Within r2SCAN meta-GGA, the (0001) surface of Lu2Al3C3N (P63/mmc) (remark: may be polar) is found to have a surface energy of 2.01 J/m2. Within r2SCAN meta-GGA, the (100) facet of orthorhombic Sr2CaGa8 intermetallic (Immm) is found to have a surface energy of 0.87 J/m2. Within r2SCAN meta-GGA, the (11-22) facet of trigonal iron cobalt silicide (Fe3CoSi4) (P31) is found to have a surface energy of 2.25 J/m2. Within r²SCAN+rVV10, the (130) surface of SOF2 (Cm) (remark: perhaps lowered by a distortion) is found to have a surface energy of 0.11 J/m2.